First-principles data

- Ca3GeN3 in R-3: a fit to the RPA's screening (on r²SCAN's bands) screening wavenumber 1.30 Å⁻¹